Formula; Symmetry; System; Functional; Remark; Result
O vacancy close to the interface between SiO2 and 4H-SiC(1-100); -; 4.6 Å from interface 2 in a-SiO2, coordinated by 2 Si; TASK; "one site in one model; the same calculation in HSE06 missed its lab check"; transition level above valence band of 4H-SiC (+1/0) 1.92 eV
amorphous Si3N4 with 4.3 NH2 and 4.3 NH per nm², carrying the product of Ru(dmbd)(CO)3 → Ru(dmbd)(CO)2* + CO; -; reaction Ru(dmbd)(CO)2* + H2 → Ru(dmbd)(CO)(H2)* + CO (with the co-reactant's H-H bond parted), 1.16 nm² cell, gas at 10 Pa; transition-state theory on r2SCAN+rVV10; "not checked against measurements; its edge-sharing tetrahedra may be unusually reactive; one patch of a glass that a learned potential made; the ligand could probably leave far faster unaided; the slab has a lower form; with estimated vibrations"; "log10 of the net rate per site in s⁻¹, ignoring competing reactions (150 °C) -22.5; log10 of the net rate per site in s⁻¹, ignoring competing reactions (250 °C) -17.7; log10 of the net rate per site in s⁻¹, ignoring competing reactions (350 °C) -14.4; log10 of the net rate per site in s⁻¹, ignoring competing reactions (450 °C) -12.1"
dissociative electron attachment to gas-phase NbO(NH2) forming NH2⁻ and NbO; -; -; B2GP-PLYP-D3(BJ)//ωB97X-D3(BJ); not checked against measurements; thermochemical threshold energy at 0 K 3.00 eV
SiHCl* dissociation to SiH* + Cl* at the (110) surface of molybdenum; -; -; harmonic transition-state theory on rev-vdW-DF2; "this method missed its lab check on barriers; the barrier may be far too high, as the path may not begin at the reactant's lowest pose"; "log10 of the forward rate constant in s⁻¹ (200 °C) 8.2; log10 of the forward rate constant in s⁻¹ (300 °C) 8.8; log10 of the forward rate constant in s⁻¹ (400 °C) 9.3; log10 of the backward rate constant in s⁻¹ (300 °C, per site at unit coverages) 1.2"
atomic O adsorbed on Ir(111) precovered with 1.2 (MeCp) per nm²; -; surface cell area 1.61 nm²; r2SCAN+rVV10//rev-vdW-DF2; "the same calculation in rev-vdW-DF2 missed its lab check on clean surfaces; the clean surface's cell may differ in width"; change in adsorption energy from the clean surface (positive if weaker) -0.02 eV
gaseous Rh(OMe)2; -; name: dimethoxorhodium; ωB97M-V//ωB97X-D3(BJ); -; "Rh 4d share of the extra electron's orbital in the rearranged anion 76 %; Rh 5s share of the extra electron's orbital in the rearranged anion 19 %; root-mean-square radius of the extra electron's orbital in the rearranged anion 1.3 Å"
dual cation-doped m-Hf0.5Zr0.5O2 (P21/c) with La on 3.12% and Gd on 3.12% of cation sites and charge-compensating vacancies on 1.56% of O sites; -; fully relaxed, single Hf15Zr15LaGdO63 SQS; r²SCAN; -; "mean static permittivity (at fixed strain) 19.4; lowest principal static permittivity (at fixed strain) 16.3; middle principal static permittivity (at fixed strain) 20.4; highest principal static permittivity (at fixed strain) 21.5"
AlNi; Pm-3m, cubic; Sb(Al) defect; r2SCAN + defect scattering theory; not checked against measurements; residual resistivity in the dilute limit 1.87 μΩ cm per at.%
amorphous oxide of In and Zn in the atomic ratio 1:2; -; "O atom (bonded to 2 In and 2 Zn; 3.16 Å from the defect) at an O vacancy holding one H (charge +1; as H on metal; the missing O was bonded to 4 In; nearest metals In at 1.9 Å, In at 2.2 Å, In at 2.5 Å, Zn at 2.9 Å and In at 2.9 Å)"; HSE06 on r2SCAN geometries; "such values missed their lab check; a learned potential made the glass"; quadrupole coupling C_Q of ¹⁷O 2.88 MHz
a shorted capacitor of wurtzite Al0.67Sc0.33N (0001) between N-ended TiN(111) electrodes; -; 8 cation planes thick, ordered alloy with zigzag chains of the rarer cation, rock-salt TiN strained to fit the film, abrupt single-domain model, planes counted from the interface that the polarization points away from; r2SCAN+rVV10; "not checked against measurements; the electrode is strained by up to 5.6%"; "mean cation Bader charge in cation plane 1 2.24 e; mean cation Bader charge in cation plane 2 2.24 e; mean cation Bader charge in cation plane 3 2.23 e; mean cation Bader charge in cation plane 4 2.23 e; mean cation Bader charge in cation plane 5 2.23 e; mean cation Bader charge in cation plane 6 2.23 e"
TiN/o-Hf0.5Zr0.5O2/TiN stack in short circuit ((001)-oriented Pca2_1 film, Ti-terminated (111) electrodes); -; 8 cation planes thick, ordered alloy, rock-salt TiN strained to fit the film, abrupt single-domain model, polarization counted from cubic fluorite, with 1 O added for each outermost cation at its top interface, polarized away from the top interface, planes counted from the interface that the polarization points away from; r2SCAN+rVV10; "not checked against measurements; the film became distorted at an interface"; "density of states at the Fermi level in cation plane 7 0.040 per eV per cation; density of states at the Fermi level in cation plane 8 0.28 per eV per cation"
unsupported (111) nanosheet comprising 3 cationic layers of orthorhombic Pbcn-Hf0.5Zr0.5O2; -; hkl relative to a 4.9 Å × 5.7 Å × 5.2 Å cell, alternating Hf and Zr cation planes, unpassivated; HSE06 on r2SCAN+rVV10 geometries; "not checked against measurements; it may have no barrier to the lower form; only metastable; the k-mesh can miss a band edge"; "ionisation energy (face with the higher vacuum level) 7.76 eV; ionisation energy (face with the lower vacuum level) 7.66 eV; electron affinity (face with the higher vacuum level) 2.38 eV; electron affinity (face with the lower vacuum level) 2.27 eV; calculated band gap (counting any surface states) 5.38 eV"